First-principles data

## ZrNb3(PO4)6 (R3, #146)
r2SCAN meta-GGA results
electron density-of-states effective mass: 5.9 mₑ
effective density of states in the conduction band at 300 K: 3.6e+20 per cm³
energy separation to the next conduction band of the same spin: 0.02 eV
energy of the opposite-spin conduction band minimum above the CBM: 0.14 eV
hole eff. mass: 11 mₑ
density of states effective mass of holes: 7.8 mₑ